α-tantalum hemicarbide (P-3m1), Ir on the Ta site, with 8.33% iridium by N12 -> density of states within about 0.4 eV of the Fermi level 0.339 states/eV per atom
monoclinic Hf3 Pt2 Se10 (C2/m) by HSE06+D3 -> lattice constant a 14.17 Å, lattice constant b 3.714 Å, lattice constant c 13.92 Å, density 7.774 g/cm³, mean distance to the nearest neighbour 2.573 Å, β of the conventional cell 90.22 °
cubic Co4 Fe1 Zr1 (F-43m) by vdW-DF-cx -> density of states within about 0.4 eV of the Fermi level 1.287 states/eV per atom, spin polarisation near the Fermi level -64.65 %, largest spin moment on one atom 2.777 μB
monoclinic Hf1 Mo1 Pt4 Si6 (Pm), neutral interstitial O atom, 24-atom supercell, referenced to the pure elements by DFT-LDA (remark: doubtful: it includes the strain energy of another functional's geometry) -> defect formation energy -2.4 eV
cubic Li1 Pd1 Sc1 Sn1 (F-43m), neutral vacancy on the Sn sublattice, 32-atom supercell, referenced to the pure elements by TM (remark: doubtful: it includes the strain energy of another functional's geometry) -> defect formation energy 4.4 eV
C54 RuAl2, Be on the Al site, substitution level 1/32 by PET-OMat-S (machine-learned potential) -> substitution energy 0.6 eV
triclinic B3 Ga10 Mg2 N3 P12 (P1), two dopants in close proximity by r2SCAN meta-GGA (remark: doubtful: the cells may differ in a second way, such as a distortion that only some of them made, so their differences needn't come from the stated change) -> interaction energy of the pair (negative for attraction) 1.842 eV
monoclinic Bi1 F8 Fe1 Sb1 (Cm) by r2SCAN+rVV10 -> largest spin moment on one atom 3.545 μB, energy of mixing from FeBi2F8 and FeSb2F8 in the C2/m structure 10.64 meV/atom
PtNiO2 (R-3m), (11-20) surface, 5.7 Å film by DFT (PBEsol) (remark: not the ground state) -> density of states within about 0.2 eV of the Fermi level 0.608 states/eV per atom, spin polarisation near the Fermi level 26.27 %, largest spin moment on one atom 0.944 μB
trigonal Ag1 Mg6 Pt2 (P-3m1), (10-11) facet, thickness t = 7.2 Å by HSE06 hybrid DFT -> calculated band gap 0.0 eV
Ba4MgIn (P4/mmm), (110) surface, 9.0 Å film by r2SCAN meta-GGA -> mean distance to the nearest neighbour 3.639 Å, distance between the film's outermost nuclei 6.111 Å, shortest distance between two atoms 3.581 Å
orthorhombic S1 Se3 Zr2 (Pmn2_1), 2D slab, 2L by mBEEF -> calculated smallest direct gap 0.973 eV
triclinic H1 Mg1 Na3 O8 P2 (P-1), Ge on the P site, substitution level 1/6 by r2SCAN+rVV10 -> net spin moment of the cell 1 μB, largest spin moment on one atom 0.561 μB
hexagonal Mn1 Ni6 Sb1 (P-6m2) by r2SCAN meta-GGA (remark: not the ground state) -> density of states within about 0.4 eV of the Fermi level 0.748 states/eV per atom, spin polarisation near the Fermi level -41.07 %, largest spin moment on one atom 3.876 μB
tetragonal Al1 Au1 (I4/mcm), (100) facet, thickness t = 13.1 Å by HSE03+SOC -> density of states within about 0.2 eV of the Fermi level 0.248 states/eV per atom
trigonal Cu1 H6 Ir1 K2 (P-3m1), neutral vacancy on the Cu sublattice, 60-atom supercell, referenced to the pure elements by MACE-MPA-0 (machine-learned potential) (remark: doubtful: the cell's symmetry or starting geometry may have kept it from a lower structure) -> defect formation energy 0.2 eV
monoclinic Co1 Hf1 Si2 Zr1 (C2/m), (010) facet, thickness t = 5.8 Å by r2SCAN meta-GGA -> work function 4.2 eV
FeCo5, (010) film, about 10 Å thick, with Ni for the outermost Co by r2SCAN meta-GGA -> density of states within about 0.2 eV of the Fermi level 0.859 states/eV per atom, spin polarisation near the Fermi level -74.23 %, largest spin moment on one atom 3.026 μB
Ni5 Si1, film, in (010) orientation,, ca. 11 Å thick, outermost nickel exchanged for platinum by DFT (PBEsol) -> mean distance to the nearest neighbour 2.390 Å, height between the outermost atoms 10.34 Å, distance from a replaced site to the nearest atom of the rest of the film 2.422 Å
cubic K1 Na2 P1 (Fm-3m) by PET-OMat-S (machine-learned potential) -> lowest optical phonon at the zone centre (negative if imaginary) 113.3 cm⁻¹
monoclinic Fe1 Ir2 (C2/m), (100) facet, thickness t = 18.6 Å by r2SCAN meta-GGA (remark: not the ground state) -> net moment 1.2 μB/atom
tetragonal Mn1 Rh2 Ti1 (P4/mmm), (110) facet, thickness t = 4.3 Å by HSE06 hybrid DFT (remark: doubtful) -> density of states within about 0.2 eV of the Fermi level 0.488 states/eV per atom, spin polarisation near the Fermi level -3.28 %
Ti2AlSn (P4/mmm), neutral Al-on-Sn antisite, 32-atom cell, from the pure elements by PET-OMAD-S (machine-learned potential) -> defect formation energy -0.2 eV
rhombohedral Cr2 O11 Ta2 (R-3m), 2D slab, 1-layer by r2SCAN+rVV10 (remark: doubtful) -> hole mass (harmonic mean over directions) 1.470 m_e
tetragonal Ga1 Hf4 Si1 (I422) by PET-MAD-S 1.6 (machine-learned potential) -> elastic constant C44 95.41 GPa, highest zone-centre vibration of the computed cell 302.9 cm⁻¹, Poisson's ratio (Hill average) 0.222, longitudinal speed of sound in a polycrystal 4.278 km/s, transverse speed of sound in a polycrystal 2.559 km/s, elastic Debye temperature 315.8 K
Ag1 Au1 Mg2, film, in (110) orientation,, thickness ≈ 9 Å by PBEsol+SOC (remark: doubtful) -> work function 4.1 eV
hexagonal Co1 Mn5 (P-62m), (10-10) facet, thickness t = 14.7 Å by vdW-DF3-opt2 -> density of states within about 0.2 eV of the Fermi level 1.341 states/eV per atom
tetragonal B1 Pt2 Rh4 Sc2 (I4/mmm), Al on the B site, substitution level 1/4 by r2SCAN meta-GGA -> substitution energy 2.1 eV
tetragonal Ag2 Be1 S4 Sn1 (I-42m), (100) facet, thickness t = 7.9 Å by r2SCAN+SOC (remark: doubtful: it includes the strain energy of another functional's geometry) -> surface energy 0.8 J/m2
orthorhombic Al3 Cu2 Hf2 Ni1 Sc1 (Amm2), (010) facet, thickness t = 22.3 Å by DFT (PBEsol) -> work function 3.7 eV
cubic Ag1 Pd1 Sc2 (Fm-3m) by PET-OMAD-S (machine-learned potential) -> lowest optical phonon at the zone centre (negative if imaginary) 73.74 cm⁻¹
pseudo-scheelite CsO4I by HSE06 hybrid DFT -> calculated band gap 4.8 eV